vdW-DF2 predicts that V_{Au}^{0} in AuMnSn in F-43m (24-atom cell) (remark: doubtful) has a net spin moment of the cell of 32.15 μB.
PBE+D3(BJ) predicts that the CdSiAs2(11-20) surface in R3m (6.1 Å film) has a work function of 4.9 eV.
MACE-MPA-0 (machine-learned potential) gives WMo4 in C2/m a formation energy of 0.0 eV/atom.
MACE-MPA-0 (machine-learned potential) gives Y2LuScO6 in R3 a shear modulus (Hill average) of 70.26 GPa, a Young's modulus (Hill average) of 181.7 GPa, a highest zone-centre vibration of the computed cell of 593.3 cm⁻¹, an energy of mixing from YLuO3 and YScO3 in the R3c structure of 5.298 meV/atom, a Poisson's ratio (Hill average) of 0.293 and a longitudinal speed of sound in a polycrystal of 6.338 km/s.
PBE+D3(BJ) predicts that a sheet of MoReSe4 in Cm (2 layers) has a density of states within about 0.2 eV of the Fermi level of 0.429 states/eV per atom.
PBEsol predicts that V_{Hg}^{0} (site 2 of 3) in Mg3CdHg5Zn3S12 in P31m (24-atom cell) (remark: doubtful: the moment doesn't fit the electron count, so bands are partly filled on this k-mesh) has a calculated widest gap near the Fermi level of 0.830 eV and a calculated gap between filled and empty levels of 0.000 eV.
PBEsol gives Li3La3Si4 in Amm2 a density of 4.135 g/cm³, a mean distance to the nearest neighbour of 2.697 Å, a lattice constant a of 4.293 Å, a lattice constant b of 8.664 Å, a lattice constant c of 11.87 Å and a mean distance from La to its 4 nearest neighbours of 3.043 Å.
PBEsol predicts that LiCuO2 in C2/m has a shortest distance between two atoms of 1.833 Å.
PBEsol predicts that the monoclinic ZrO2(001) surface (7.8 Å film) has an electron affinity of 3.3 eV. When ZrO2 (phase not stated) is measured, the electron affinity is 2.07 eV.
vdW-DF2 gives a (10-10)-oriented surface of greenockite (CdS) (7.3 Å film) an electron affinity of 4.5 eV. Measurements on CdS (P63mc) find an electron affinity of 4.5 eV (approximate value).
HSE06 predicts that the beta-Si3N4(0001) surface (7.3 Å film) has a calculated smallest direct gap of 3.278 eV. Measurements on bulk Si3N4 (c (cubic), Fd-3m) find a band gap of 4.8 eV.
PBEsol gives TiAlGa2O6 in R3 (remark: doubtful) a density of states within about 0.4 eV of the Fermi level of 0.327 states/eV per atom and a spin polarisation near the Fermi level of 93.73 %.